Q: What does r²SCAN give for ordered Hf$_{0.2}$Ti$_{0.8}$Zn (P4/mmm, #123)?
A: The minimum titanium–zinc bond distance d$_{min}$ is 2.70 Å and the minimum hafnium–zinc bond distance d$_{min}$ is 2.84 Å.

Task: estimate the r²SCAN result for Ti7SiN8 (Fm-3m).
Answer: small-sphere absorption in water over the 400–700 nm range 43 μm²/μm³ and small-sphere absorption in water over the 700–1350 nm range 3.7 μm²/μm³

Q: What does r²SCAN+rVV10 give for BeCdTe$_{2}$ (Pmc2$_{1}$, #26)?
A: The m$_{e}$* (DOS) is 0.52 m0, the conduction-band effective DOS at 300 K is 9.4e+18 cm⁻³, the energy distance from the lowest conduction band to the next is 0.13 eV, the hole eff. mass is 0.46 m0, the m$_{dh}$* is 0.67 m0 and the valence band effective density of states N$_{v}$ at 300 K is 1.4e+19 cm⁻³.

Task: estimate the r²SCAN result for Ag$_{9}$Al$_{2}$Sr (I4$_{1}$/amd, #141).
Answer: Bader volume averaged over Sr sites 20.0 Å³, Bader volume averaged over Ag sites 20.7 Å³ and Bader volume averaged over Al sites 11.6 Å³